First-principles data

formula  symmetry  functional  ωp [eV]  RMS Fermi velocity [×10⁵ m/s]  ρ0λ product [×10⁻¹⁶ Ω m²]  ħω_p,min [eV]  maximum plasma frequency [eV]  best-axis ρλ [×10⁻¹⁶ Ω m²]
VFe2Pd9  No. 123  r2SCAN  3.40  3.33  16.3  2.18  3.87  13.1